Calculated properties

Within r2SCAN+U, Cu₃Ge₅K₂O₁₄ (#2) is found to have an elastic shear modulus of 34 GPa and an elastic modulus of 87 GPa.
Within r²SCAN, CTh₂ (#227) (NM calculation) is found to have an elastic shear modulus of 32.3 GPa and an elastic modulus of 81.4 GPa.
Within r²SCAN, NaCl-type MgSe is found to have an elastic shear modulus of 47 GPa and an elastic modulus of 113 GPa.
ordered CdSnAs₀.₅P₁.₅ (#5) was studied in r²SCAN, where its elastic shear modulus equals 30 GPa and its elastic modulus equals 77.5 GPa.
double perovskite La₂LiO₆Os was studied in r²SCAN, where its elastic shear modulus equals 57 GPa and its elastic modulus equals 146 GPa.
Within r2SCAN+U, F₁₂Fe₂Pb₃ (#2) is found to have an elastic shear modulus of 24 GPa and an elastic modulus of 60 GPa.
Within r²SCAN, Ba₃In₂Pd (#15) is found to have an elastic shear modulus of 9.1 GPa and an elastic modulus of 24 GPa.
AlC₂HfTa₂ (#194) was studied in r²SCAN, where its elastic shear modulus equals 155 GPa and its elastic modulus equals 375 GPa.
Within r²SCAN, Fe₉LaSi₄ (#140) is found to have an elastic shear modulus of 64 GPa and an elastic modulus of 162 GPa.
Within r²SCAN, MoTaV (#74) is found to have an elastic shear modulus of 88 GPa and an elastic modulus of 234 GPa.
Al₂O₆Sr₃ (#14) was studied in r²SCAN, where its elastic shear modulus equals 50 GPa and its elastic modulus equals 123 GPa.
Within r2SCAN+U, Ba3Mn2RuO9 (C2/m) is found to have an elastic shear modulus of 57 GPa and an elastic modulus of 144 GPa.